Calculated properties

## SnMoTe4 (No. 187), neutral tin-on-tellurium antisite defect (next to 3 Sn), 24 atoms/cell
r²SCAN results
remark: doubtful
density of states within about 0.4 eV of the Fermi energy: 0.298 states/eV per atom

## SrMgPd (No. 62)
GGA-PBEsol results
Debye temperature from elastic constants: 247.0 K

## NaAgF2 (No. 194)
r²SCAN results
lattice parameter a: 3.226 Å
unit-cell parameter c: 11.66 Å

## BaPt2Al2 (101) (No. 139), thickness t = 8.0 Å
LDA results
remark: doubtful: it includes the strain energy of another functional's geometry
surface energy σ: 1.2 J m-2